First-principles data

compound	system	functional	result
gaseous WCl5(OiPr)⁻	doublet, anion of: pentachloro(isopropoxo)tungsten	ωB97X-D3(BJ)	vibrational zero-point energy 2.868 eV
gaseous BO2⁻	singlet, anion of: boron dioxide	ωB97X-D3(BJ)	vibrational zero-point energy 0.267 eV
gaseous Ti(NEtMe)3⁺	singlet, rearranged, cation of: tris(ethylmethylamido)titanium	ωB97X-D3(BJ)	vibrational zero-point energy 9.088 eV
gaseous AlH(iBu)⁻	singlet, anion of: hydrido(isobutyl)aluminium	ωB97X-D3(BJ)	vibrational zero-point energy 3.404 eV
gaseous GaMe(OEt)	name: ethoxo(methyl)gallium	ωB97X-D3(BJ)	vibrational zero-point energy 2.875 eV
gaseous NCO⁻	singlet, anion of: the neutral radical of the isocyanato ligand	ωB97X-D3(BJ)	vibrational zero-point energy 0.298 eV
gaseous B(CF3)2⁺	singlet, rearranged, cation of: bis(trifluoromethyl)boron	ωB97X-D3(BJ)	vibrational zero-point energy 0.873 eV
gaseous WCl2Br2⁺	doublet, cation of: dibromodichlorotungsten	ωB97X-D3(BJ)	vibrational zero-point energy 0.129 eV; min. harmonic vib. freq. 62 1/cm; max. harmonic vib. freq. 488 1/cm